Calculated properties

Crystal & Symmetry & System & Theory & Result \\
\hline
wurtzite GaN & - & gallium-site molybdenum, charge +1, spin 1, about C3v symmetry, nucleus: N with 1 Mo at 1.97 Å and 3 Ga at 1.98 to 1.99 Å, 1.97 Å from the atom with the most spin, mean of 3 alike & PBEsol on HSE06 geometries & isotropic ¹⁴N hyperfine coupling a -2.28 MHz; axial ¹⁴N hyperfine coupling b (A∥ = a + 2b) -0.71 MHz; quadrupole coupling eQVzz/h of ¹⁴N -0.55 MHz; net spin on the atom (in its Voronoi cell) 0.066 electrons \\
wurtzite AlN & - & vacancy-germanium pair (v_N–Ge_Al), charge -3, spin 1/2, about Cs symmetry, nucleus: N with 4 Al at 1.88 to 1.92 Å, 3.76 Å from the atom with the most spin, mean of 2 alike & DD-PBE0 on HSE06 geometries & isotropic ¹⁴N hyperfine coupling a 11.2 MHz; axial ¹⁴N hyperfine coupling b (A∥ = a + 2b) 1.64 MHz; quadrupole coupling eQVzz/h of ¹⁴N 0.12 MHz; net spin on the atom (in its Voronoi cell) 0.036 electrons \\
BN & F4̄3m & boron-site cobalt, charge 0, spin 1, about Cs symmetry, nucleus: N with 3 B at 1.51 to 1.53 Å and 1 Co at 1.79 Å, 1.79 Å from the atom with the most spin & DFT-HSE06 & isotropic ¹⁴N hyperfine coupling a 4.62 MHz; axial ¹⁴N hyperfine coupling b (A∥ = a + 2b) 3.02 MHz; quadrupole coupling eQVzz/h of ¹⁴N -1.31 MHz; field-gradient asymmetry η 0.18; net spin on the atom (in its Voronoi cell) 0.098 electrons; net s spin on the atom (in its PAW sphere) 0.004 electrons \\
beta-Si3N4 & P63/m & C on Si's site next to Ge on Si's site, charge +1, spin 1/2, about C1 symmetry, nucleus: N with 2 Si at 1.72 to 1.73 Å, with the most spin & PBEsol on HSE06 geometries & isotropic ¹⁴N hyperfine coupling a 17.2 MHz; axial ¹⁴N hyperfine coupling b (A∥ = a + 2b) 30.9 MHz; quadrupole coupling eQVzz/h of ¹⁴N 4.06 MHz; net spin on the atom (in its Voronoi cell) 0.651 electrons \\